{"compound": "K3Cd2ZnF9", "space_group": "P-3m1, no. 164", "method": "r²SCAN", "average Bader volume of K [Å³]": 20.0, "average Bader volume of Cd [Å³]": 13.5, "average Bader volume of Zn [Å³]": 8.3, "average Bader volume of F [Å³]": 15.3}
{"compound": "LaRhIrGe2", "space_group": "I-4m2, no. 119", "method": "r²SCAN", "average Bader volume of La [Å³]": 21.0, "average Bader volume of Rh [Å³]": 18.3, "average Bader volume of Ir [Å³]": 21.2, "average Bader volume of Ge [Å³]": 16.5}
{"compound": "V6W5Mn", "space_group": "Immm, no. 71", "method": "r²SCAN", "average Bader volume of V [Å³]": 10.3, "average Bader volume of W [Å³]": 18.9, "average Bader volume of Mn [Å³]": 14.0}
{"compound": "Ba2RhIn", "space_group": "Amm2, no. 38", "method": "r²SCAN", "average Bader volume of Ba [Å³]": 34.1, "average Bader volume of Rh [Å³]": 39.0, "average Bader volume of In [Å³]": 37.9}
{"compound": "Po2Se", "space_group": "P63mc, no. 186", "method": "r2SCAN+rVV10", "average Bader volume of Po [Å³]": 33.0, "average Bader volume of Se [Å³]": 32.4}
{"compound": "Cr2USe6", "space_group": "C2/m, no. 12", "method": "r2SCAN+rVV10", "average Bader volume of Cr [Å³]": 10.8, "average Bader volume of U [Å³]": 18.8, "average Bader volume of Se [Å³]": 29.0}
{"compound": "BiInSnCl6", "space_group": "P-31c, no. 163", "method": "r2SCAN+rVV10", "average Bader volume of Bi [Å³]": 20.4, "average Bader volume of In [Å³]": 31.2, "average Bader volume of Sn [Å³]": 22.7, "average Bader volume of Cl [Å³]": 35.0}
{"compound": "Mg2B2O5", "space_group": "P-1", "method": "r²SCAN", "average Bader volume of Mg [Å³]": 4.7, "average Bader volume of B [Å³]": 1.5, "average Bader volume of O [Å³]": 14.6}
{"compound": "SrMgPt", "space_group": "P-62m", "method": "r²SCAN", "average Bader volume of Sr [Å³]": 19.1, "average Bader volume of Mg [Å³]": 9.1, "average Bader volume of Pt [Å³]": 43.7}
{"compound": "Ca2HfTaP4", "space_group": "P2/m, no. 10", "method": "r²SCAN", "average Bader volume of Ca [Å³]": 13.0, "average Bader volume of Hf [Å³]": 13.3, "average Bader volume of Ta [Å³]": 14.2, "average Bader volume of P [Å³]": 26.7}
{"compound": "FeSn3Te", "space_group": "Pm-3m, no. 221", "method": "r2SCAN+rVV10", "average Bader volume of Fe [Å³]": 14.2, "average Bader volume of Sn [Å³]": 23.4, "average Bader volume of Te [Å³]": 37.0}
{"compound": "C7H6CdN4S2", "space_group": "P21/c", "method": "r2SCAN+rVV10", "average Bader volume of Cd [Å³]": 15.4, "average Bader volume of C [Å³]": 9.9, "average Bader volume of N [Å³]": 16.8, "average Bader volume of H [Å³]": 5.9, "average Bader volume of S [Å³]": 29.0}
{"compound": "V5WMo6", "space_group": "Immm", "method": "r²SCAN", "average Bader volume of V [Å³]": 10.7, "average Bader volume of W [Å³]": 17.0, "average Bader volume of Mo [Å³]": 17.3}
{"compound": "LaMn2C2", "space_group": "I4/mmm, no. 139", "method": "r²SCAN", "average Bader volume of La [Å³]": 20.4, "average Bader volume of Mn [Å³]": 9.4, "average Bader volume of C [Å³]": 12.8}
{"compound": "CoV3S6", "space_group": "P6322, no. 182", "method": "r²SCAN", "average Bader volume of Co [Å³]": 10.0, "average Bader volume of V [Å³]": 9.1, "average Bader volume of S [Å³]": 19.9}
{"compound": "BaScP", "space_group": "P4/nmm, no. 129", "method": "r2SCAN+rVV10", "average Bader volume of Ba [Å³]": 43.0, "average Bader volume of Sc [Å³]": 13.1, "average Bader volume of P [Å³]": 37.6}
{"compound": "K2PtH6", "space_group": "Fm-3m", "method": "r²SCAN", "average Bader volume of K [Å³]": 21.7, "average Bader volume of Pt [Å³]": 20.9, "average Bader volume of H [Å³]": 11.0}
{"compound": "Dy2O2(SO4)", "space_group": "C2/c, no. 15", "method": "r²SCAN", "average Bader volume of Dy [Å³]": 13.4, "average Bader volume of S [Å³]": 3.2, "average Bader volume of O [Å³]": 12.5}
{"compound": "BaSr2Ca", "space_group": "Fm-3m, no. 225", "method": "r²SCAN", "average Bader volume of Ba [Å³]": 49.1, "average Bader volume of Sr [Å³]": 43.0, "average Bader volume of Ca [Å³]": 80.2}
{"compound": "Na3BN2", "space_group": "P21/c, no. 14", "method": "r²SCAN", "average Bader volume of Na [Å³]": 9.1, "average Bader volume of B [Å³]": 4.0, "average Bader volume of N [Å³]": 25.1}
{"compound": "Pb4TiO6", "space_group": "Cc, no. 9", "method": "r²SCAN", "average Bader volume of Pb [Å³]": 25.5, "average Bader volume of Ti [Å³]": 8.5, "average Bader volume of O [Å³]": 16.5}
{"compound": "Na2Mn2OSe2", "space_group": "I4/mmm, no. 139", "method": "r²SCAN", "average Bader volume of Na [Å³]": 9.3, "average Bader volume of Mn [Å³]": 11.3, "average Bader volume of O [Å³]": 13.0, "average Bader volume of Se [Å³]": 37.2}
{"compound": "HfTiCSb", "space_group": "P-6m2, no. 187", "method": "r²SCAN", "average Bader volume of Hf [Å³]": 13.3, "average Bader volume of Ti [Å³]": 9.8, "average Bader volume of C [Å³]": 14.5, "average Bader volume of Sb [Å³]": 26.9}
{"compound": "AmZnPO", "space_group": "R-3m, no. 166", "method": "r²SCAN", "average Bader volume of Am [Å³]": 18.9, "average Bader volume of Zn [Å³]": 13.3, "average Bader volume of P [Å³]": 23.5, "average Bader volume of O [Å³]": 13.4}